Calculated properties

With SevenNet-0+D3(BJ) (machine-learned potential), we obtain for PbSbO₂Br in #11 a max. Γ phonon freq. (computed cell) of 531.0 1/cm.
With r²SCAN, we obtain for chalcopyrite silver aluminum telluride (+1.6% (110) biaxial strain) a lowest zone-centre optic mode frequency (negative when imaginary) of 32.99 1/cm, a mean electronic dielectric constant ε∞ of 7.596 and a long-wavelength refractive index n∞ averaged over polarisation directions of 2.756.